DFT results

transition-state theory on optB88-vdW//r2SCAN+rVV10 predicts that the reaction O-H* + Ru(EtCp)(dmpd) → O-Ru(EtCp)* + Hdmpd (Ru(EtCp)(dmpd) = (2,4-dimethylpentadienyl)(ethylcyclopentadienyl)ruthenium) at a full inhibitor layer of trimethoxy(propyl)silane (bound by Si(nPr)(OMe)3 + H* → SiC5H13O2* + CH4O; 2.8 per nm²), less one molecule per cell, on amorphous SiO2 with 4.1 OH per nm² (1.45 nm² cell, gas at 10 Pa) (remark: not checked against measurements; one patch of a glass that a learned potential made; the slab has a lower form; with estimated vibrations) has an Arrhenius activation energy of the surface reaction starting from the adsorbed state at 250 °C of 1.01 eV, a log10[k(250 °C)/s⁻¹] for the adsorbed precursor state reacting of 2.8, a log10 of the back-reaction rate constant in s⁻¹ at 250 °C of 10.9, an Ea for desorption of the gaseous product (Arrhenius, 250 °C) of 1.48 eV, a log10 of the rate coefficient for desorption of the gaseous product in s⁻¹ at 250 °C of 5.4 and a decadic logarithm of the reaction probability per incident molecule at 250 °C of -10.7.